{"compound": "amorphous InGaZnO4 with a low mass density of 5.24 g cm⁻³", "system": "Zn atom (bonded to 4 O at 1.91 to 2.04 Å), defect-free, quenched sample 7", "method": "r2SCAN with semicore states", "remark": "such values missed their lab check; a learned potential made the glass", "⁶⁷Zn quadrupole coupling constant (C_Q) [MHz]": 20.8}
{"compound": "corundum (aluminum oxide)", "system": "tantalum replacing aluminum (Ta_Al), charge +2, atom: Al with 6 O at 1.81 to 2.07 Å, 2.8 Å from the defect", "method": "r2SCAN", "net Bader charge on Al in the ground state [e]": 2.50, "Δq_Bader(Al) relative to the pristine bulk [e]": -0.01}
{"compound": "hydroxylated monoclinic ZrO2 (-111) surface with a bridging OH density of 4.5 nm⁻²", "system": "reaction MoCl5 → MoCl4* + Cl* at a full inhibitor layer of acetic acid (bound by AcOH + OH* → C2H3O2* + H2O; 4.5 per nm²), 1.33 nm² cell", "method": "r2SCAN+rVV10", "remark": "an unconfirmed saddle; other bonds change too", "Bader charge on the reacting Zr atom in the transition state [e]": 2.67, "Bader charge on the reacting O atom in the transition state [e]": -1.31, "Bader charge on the reacting Mo atom in the transition state [e]": 2.17, "Bader charge on the reacting Cl atom in the transition state [e]": -0.47}
{"compound": "single Ni adatom on θ-TaN(0001), with a full layer of NH in the places of the next N", "method": "RPBE", "remark": "the same calculation in r2SCAN+rVV10 missed its lab check on metal adatoms; an idealized termination", "adsorption energy referenced to the isolated gas-phase atom (negative if bound) [eV]": -1.728}
{"compound": "clean ruthenium (0001) surface", "system": "reaction [C6H15O3Si]* + Ru(PhEt)(Et-chd) → [C6H15O3Si]Ru(PhEt)* + Et-chd (Ru(PhEt)(Et-chd) = (1-ethyl-1,4-cyclohexadiene)(ethylbenzene)ruthenium) at a full inhibitor layer of trimethoxy(propyl)silane (bound by Si(nPr)(OMe)3 → SiC6H15O3* + ½ H2; 1.9 per nm²), 1.57 nm² cell", "method": "r2SCAN+rVV10", "remark": "not checked against measurements; a spectator ligand has slipped on or left its metal", "ΔE_rxn (separated reactants → separated products) [eV]": 2.06}
{"compound": "cubic diamond (carbon)", "system": "hydrogen on a lattice site (H_C), neutral, 1 unpaired electron, H relaxed off the site, 1e20 defects/cm³", "method": "PBEsol (partly with r2SCAN force constants) + T-matrix and Boltzmann transport", "remark": "the same calculation in r2SCAN missed its lab check; leaves out scattering by the defect's spin or reorientation; from a small supercell, whose images affect the defect strongly", "lattice thermal conductivity κ_L at 300 K in the mass-only approximation for defect scattering [W/m·K]": 1650, "LTC at 300 K with the defect modelled solely by changes in interatomic force constants [W/m·K]": 501}
{"compound": "monoclinic hafnia", "system": "hydrogen–carbon complex (H_i–C_O), on the O site with 3 Hf neighbours at a mean 2.08 Å, net spin 0 μB at charge +3 and 1 μB at charge +2, in a metastable form at charge +3", "method": "HSE06", "remark": "it has rearranged away from the named sites; one charge is never the lowest (negative U); the host also self-traps holes; such energies were too low in their lab check", "vertical optical emission energy, defect to valence band, charge +2 before capture [eV]": 0.30}
{"compound": "4H-silicon carbide", "system": "nickel interstitial (Ni_i), net spin 1 μB at charge +1 and 0 μB at charge 0", "method": "HSE06", "remark": "such energies were too low in their lab check", "vertical PL energy, conduction band electron captured by the defect at q = +1 [eV]": 2.00, "E_opt (vertical), electron photoionization to the conduction band from charge 0 [eV]": 2.82, "vertical optical emission energy, defect to valence band, charge 0 before capture [eV]": 0.32, "vertical photoionization energy for hole emission from charge state +1 [eV]": 1.14}
{"compound": "bare Si(100), with buckled dimers (p(2×2))", "system": "N atom (bonded to 2 C and Sn; N-C 1.44 to 1.46 Å, N-Sn 2.06 Å; one of 2 alike) of intact adsorbed Sn(NMe2)4, coverage 0.85 per nm²", "method": "r2SCAN on r2SCAN+rVV10 geometries", "remark": "at best metastable, as a reacted form is lower", "N Bader charge (ground state) [e]": -1.21, "Q_Bader of N (final state, incl. core-hole charge) [e]": -1.18, "extra electrons in the adsorbate's Bader volumes with the core hole relative to the ground state (overestimate of charge transfer)": 0.36}
{"compound": "amorphous In-Ga-Zn-O (In:Ga:Zn = 1:3:2)", "system": "Ga atom (neighbours O at 1.82, 1.92 and 1.95 Å; H at 1.95 Å; nearest metal Zn at 2.70 Å; 1.69 Å from the defect) with the most spin in its sphere at an O vacancy holding one H (charge 0; as H on metal; the missing O was bonded to 2 Ga and 1 Zn; nearest metals Ga at 1.7 Å, Zn at 1.9 Å, Ga at 1.9 Å, Ga at 2.9 Å and Zn at 3.5 Å)", "method": "r2SCAN", "remark": "a learned potential made the glass; this form is never the stable one in HSE06", "spin-up minus spin-down s-electron count in the atomic PAW sphere [electrons]": 0.116, "l = 1 projected spin population in the atom's PAW augmentation sphere [electrons]": 0.100, "d-orbital spin population in the atom's PAW sphere [electrons]": 0.009}
{"compound": "TiB2", "space_group": "P6/mmm", "system": "Co migration by the interstitial mechanism", "method": "HSE06 on r2SCAN geometries", "remark": "not checked against measurements; a hybrid on so coarse a k-mesh is unreliable in a metal", "migration energy in the (001) plane [eV]": 0.23}
{"compound": "Ir on Mo's site in free-standing monolayer 2H-MoS2", "method": "HSE06", "remark": "such sites, shapes and spins missed their lab check", "overall spin moment when the charge is +2 [μ_B]": 1, "Ir–S bond length to the nearest neighbor (q = +2) [angstrom]": 2.34, "Bader charge of the Ir atom in charge state +2 [e]": 0.33, "overall spin moment when the charge is +1 [μ_B]": 0.0, "Ir–S bond length to the nearest neighbor (q = +1) [angstrom]": 2.32, "Bader charge of the Ir atom in charge state +1 [e]": 0.34}
{"compound": "bare Co(0001) substrate", "system": "ordered monolayer of the phosphonic acid C8H19O3P (R-PO(OH)2 → RPO3H* + ½ H2, R = octyl), 4.76 molecules per nm², 1 per cell", "method": "optB88-vdW on rev-vdW-DF2 geometries", "remark": "not checked against measurements; noisy by about 0.05 eV", "bare-substrate work function [eV]": 5.24}
{"compound": "gaseous AlH(NHtBu)", "system": "name: (tert-butylamido)hydridoaluminium", "method": "ωB97M-V//ωB97X-D3(BJ)", "remark": "not checked against measurements", "vertical ionization energy [eV]": 7.26, "ionization energy (adiabatic) [eV]": 6.04, "vertical electron affinity [eV]": 0.68, "electron affinity E(optimized neutral) − E(optimized anion) [eV]": 1.11, "vertical detachment energy of the anion [eV]": 1.41}
{"compound": "HCO on Mo(110) with 5.3 preadsorbed Cl atoms per nm²", "system": "1.12 nm² cell", "method": "rev-vdW-DF2", "remark": "this method missed its lab check on clean surfaces; the layer rearranges into a higher form than its reference, and a lower one may exist", "formation energy w.r.t. CH4(g) + H2O(g) + H2(g) [eV]": 0.63, "adsorption energy relative to that on the clean surface (positive = destabilized) [eV]": 0.44}
{"compound": "wurtzite Al0.67Sc0.33N containing 4.17 at.% gadolinium relative to total cations", "system": "stress-free, one quasi-random Al30Sc16Gd2N48 cell", "method": "r2SCAN+rVV10", "average effective coordination number of N": 3.7, "mean bond length around N [angstrom]": 1.957}
{"compound": "hydroxylated β-Ga2O3(010), with 5.8 terminal OH and 5.8 bridging OH per nm²", "system": "C atom (in C9H24HfN3; bonded to 2 H, N and C; one of 3 alike) of the adsorbed product of the step O-H* + Hf(NEtMe)4 → O-Hf(NEtMe)3* + HNEtMe, coverage 0.73 per nm²", "method": "PBEsol ΔSCF on r2SCAN+rVV10 geometries", "remark": "not checked against measurements; the product may have lower forms", "XPS chemical shift of C 1s vs. C bonded to 2 H, N and C in Hf(NEtMe)4(g) [eV]": -1.02}
{"compound": "amorphous In-Ga-Zn oxide (In:Ga:Zn = 2:2:1)", "system": "O atom (bonded to 2 Ga and 1 Zn; 1.95 Å from the defect) at interstitial H (charge +1; as a hydroxyl; nearest metals Zn at 2.4 Å, In at 2.4 Å, Zn at 2.6 Å, Ga at 2.7 Å and Zn at 2.9 Å)", "method": "HSE06 on r2SCAN geometries", "remark": "such values missed their lab check; a learned potential made the glass", "nuclear quadrupole coupling constant C_Q of ¹⁷O [MHz]": 5.07}
{"compound": "La4Rh3", "space_group": "#220", "system": "r2SCAN structure", "method": "r2SCAN", "ballistic-limit conductance per cross-sectional area, current crossing the (001) plane [×10¹⁵ S/m²]": 0.295, "ballistic-limit conductance per cross-sectional area, current crossing the (110) plane [×10¹⁵ S/m²]": 0.296, "ballistic-limit conductance per cross-sectional area, current crossing the (111) plane [×10¹⁵ S/m²]": 0.292}
{"compound": "wurtzite Al0.67Sc0.33N doped with Zn on 18.8% of cation sites and charge-compensated by vacancies on 6.25% of the N sites", "system": "stress-free, one quasi-random Al23Sc16Zn9N45 cell", "method": "r2SCAN+rVV10", "mean Born effective charge of Al, ⊥ c [e]": 2.61, "average Born effective charge of Al along the c axis [e]": 2.65, "mean Born effective charge of Sc, ⊥ c [e]": 3.00, "average Born effective charge of Sc along the c axis [e]": 3.33, "mean Born effective charge of Zn, ⊥ c [e]": 1.63, "average Born effective charge of Zn along the c axis [e]": 1.85}
{"compound": "a free-standing (101) film of 6 cation layers cut from rutile (P42/mnm) TiO2", "system": "2×1 cell, with 3 H2O taken up on each face per 50 Å² cell", "method": "one-shot HSE06 on r2SCAN+rVV10 orbitals and geometries", "remark": "this method missed its lab check; sensitive to the arrangement of H; the k-mesh can miss a band edge", "bulk-referenced ionization potential on the side with the higher vacuum level [eV]": 6.93, "IP (bulk VBM, lower-vacuum-level side) [eV]": 6.86}
{"compound": "CH3C(O)CHC(CH2)O(ads) on NiSi(111) with Ni/Si termination", "method": "rev-vdW-DF2", "minimum adsorbate–surface C–Si distance [angstrom]": 2.04, "minimum adsorbate–surface O–Si distance [angstrom]": 1.70, "r_max(C–C), adsorbate-internal bonds [angstrom]": 1.56, "maximum C–O bond distance in the adsorbate [angstrom]": 1.46}
{"compound": "lone yttrium (Y) atom on free-standing monolayer hexagonal BN with a single B vacancy whose 3 surrounding atoms are O-substituted", "method": "HSE06+rVV10 on r2SCAN+rVV10 geometries", "remark": "the same calculation in r2SCAN+rVV10 missed its lab check", "E_b at the lowest-energy site, relative to the free atom (positive = bound) [eV]": 1.20, "penetration transition-state energy vs. free atom [eV]": 1.31, "energy of the most strongly bound site measured from the adatom state on the pristine sheet [eV]": -0.67, "energy at the top of the pass-through path measured from the adatom state on the pristine monolayer [eV]": 1.83}
{"compound": "TiCl4 on the Si-terminated C49-TiSi2(021) surface (a < c < b)", "method": "r2SCAN+rVV10//rev-vdW-DF2", "remark": "the same calculation in rev-vdW-DF2 missed its lab check", "adsorption energy, with more negative values meaning stronger binding [eV]": -0.45, "formation energy relative to Ti(s), HCl(g) and H2(g) [eV]": -5.49}
{"compound": "tungsten disilicide", "space_group": "#139", "system": "randomly placed P atoms on Si sites, 12.2 per 100 lattice sites, or 18% of the Si sites, atoms at rest, averaged over directions", "method": "LDA + Kubo-Greenwood on PBEsol geometries", "remark": "not checked against measurements; the extrapolation to zero broadening is over 20% unsure; the host has few or slow carriers, so it may be off severalfold", "ρ_0 [μΩ-cm]": 26.4, "residual resistivity per unit defect concentration [μΩ cm per % of sites]": 2.2}
{"compound": "wurtzite gallium(III) nitride", "system": "hydrogen–indium complex (H_i–In_Ga), charge +1, Cs symmetry, local vibrational mode: the 3rd highest of 6, a bend or wag of H across its bond to N", "method": "RPBE at r2SCAN's lattice", "harmonic vibrational frequency [cm^-1]": 876}
{"compound": "zinc-blende boron phosphide", "system": "beryllium replacing boron (Be_B), charge -1, no free-carrier scattering, 1e20 defects/cm³", "method": "HSE06 (partly with r2SCAN force constants) + T-matrix and Boltzmann transport", "remark": "the same calculation in r2SCAN missed its lab check on dopants that give free carriers", "average inverse phonon lifetime due to defects at 1.5 THz [ns⁻¹]": 0.015, "average inverse phonon lifetime due to defects at 2 THz [ns⁻¹]": 0.046, "average inverse phonon lifetime due to defects at 3 THz [ns⁻¹]": 0.24, "average inverse phonon lifetime due to defects at 4 THz [ns⁻¹]": 0.85, "average inverse phonon lifetime due to defects at 6 THz [ns⁻¹]": 7.7, "average inverse phonon lifetime due to defects at 8 THz [ns⁻¹]": 45}
{"compound": "cadmium selenide", "space_group": "#186", "system": "inversion domain boundary of the type IDB* on (10-10), after sliding sideways from the ideal structure, repeated every 30 Å", "method": "r2SCAN", "remark": "not checked against measurements; a shift away from the gap comes only from the repetition", "calculated decrease in band gap [eV]": -0.015, "VBM shift relative to the perfect crystal [eV]": 0.003, "ΔE_c relative to the perfect crystal (positive = higher in energy) [eV]": 0.018}
{"compound": "otherwise clean Si(001) 2×1 surface with one Ge atom in the nearest equivalent outermost-layer site not bonded to the site", "system": "reaction SiH2Cl* → SiH2* + Cl* (decomposition of an adsorbed fragment; the group's Cl moves to a surface Si atom that is three or more bonds from its site, and its Si atom bonds to a surface Si atom that is two bonds from its site) at the two atoms of one dimer (Si-SiH2Cl and Si-Cl), 2.36 nm² cell", "method": "r2SCAN+rVV10", "d(Cl–Si) at the TS (bond formed) [angstrom]": 2.32, "d(Si–Si) at the TS (bond formed) [angstrom]": 3.10, "R(Si-Cl) in the transition-state geometry, bond broken [angstrom]": 2.51, "lower bound on the imaginary vibrational wavenumber of the transition state [cm^-1]": 181}
{"compound": "bimolecular gas-phase exchange SiH2Cl2 + Al(CH3)3 → SiHCl2CH3 + AlH(CH3)2", "method": "ωB97X-D3(BJ)", "Δ_rS(298 K, 1 bar) [J/(mol K)]": 6.2, "ΣZPE(products) − ΣZPE(reactants) [kJ/mol]": -0.2}
{"compound": "adlayer of MeCp on Si-terminated HfSi(210) (axes b < c < a)", "system": "1.07 nm² cell", "method": "rev-vdW-DF2", "surface work function at 3.7 adsorbates/nm² [eV]": 3.90, "layer-averaged Bader charge of the adsorbates at a surface density of 3.7 nm⁻² [e]": -0.56}
{"compound": "surface step AlH2(N(CH3)3)* → AlH(N(CH3)3)* + H* on the Al/Co-terminated CoAl(110) surface", "method": "harmonic transition-state theory on r2SCAN+rVV10//rev-vdW-DF2", "remark": "the same calculation in rev-vdW-DF2 missed its lab check on barriers; the slab's lower magnetic state isn't used", "log10 of the reverse rate coefficient in s⁻¹ per surface site at 300 °C, for unit coverages of the reacting species": 9.7}